DFT results

Formula & Space group & Case & Theory & Remark & Result \\
\hline
Sc6Ru5Fe & C2/m & Os substituting for Ru (site 1 of 3), 1 in 10 & HSE06 & - & DOS within ~0.4 eV of E$_{F}$ 0.460 states/eV per atom; spin polarization ratio near the Fermi energy -9.67 %; net spin magnetisation per cell 4.745 Bohr magnetons; largest local spin magnetic moment μ$_{spin}$ 3.157 Bohr magnetons \\
Zr2Ge & I4/mcm & (101) surface, 10.4 Å film & MS-B86bl & - & calculated E$_{gap}$ 0.00 eV \\
TiTaMo6 & P4/mmm & - & r²SCAN & - & V/N 15.9 A^3/atom \\
CoCu$_{2}$Al$_{3}$ & P3m1, no. 156 & (11$\bar{2}$0) slab, film thickness 8.2 Å & LDA & - & DOS within ~0.2 eV of E$_{F}$ 0.629 states/eV per atom; spin polarization ratio near the Fermi energy -22.08 %; largest local spin magnetic moment μ$_{spin}$ 0.928 Bohr magnetons \\
SrGaP & Pnma & Cl substituting for P, 1 in 8 & r2SCAN+rVV10+SOC & doubtful: it includes the strain energy of another functional's geometry & energy of substitution -0.67 eV \\
Cu$_{2}$ZrS$_{3}$ & - & 2D slab & HSE06 & - & EA 4.41 eV \\
Zn$_{2}$Si$_{3}$O$_{8}$ & C2/m, no. 12 & neutral Si on the Zn site, 26 atoms per supercell & HSE06 & - & calculated gap between the highest occupied and lowest unoccupied levels 2.792 eV \\
ScPdGa & P$\bar{6}$m2, no. 187 & - & r2SCAN-L & - & DOS within ~0.2 eV of E$_{F}$ 0.578 states/eV per atom; mean Fermi velocity ⟨v$_{F}$⟩ 4.425 10⁵ m/s \\
NbSiSe & P4/nmm & - & rVV10 & - & B$_{0}$ 64 GPa \\
NbPdSi & Pnma, no. 62 & (010) slab, film thickness 5.6 Å & r²SCAN & - & avg. NN distance r$_{NN}$ 2.487 Å; film thickness (nucleus to nucleus) 3.980 Å; minimum interatomic distance 2.416 Å \\
ordered ScAs$_{0.5}$Sb$_{0.5}$ & P4/mmm, no. 123 & Bi atom occupying an As lattice site, 1 out of 8 & HSE12s & - & DOS within ~0.4 eV of E$_{F}$ 0.104 states/eV per atom \\
RuWO$_{5}$ & Pmma, no. 51 & (100) slab, film thickness 3.8 Å & rev-vdW-DF2 & doubtful: it includes the strain energy of another functional's geometry & surface formation energy 0.77 J/m² \\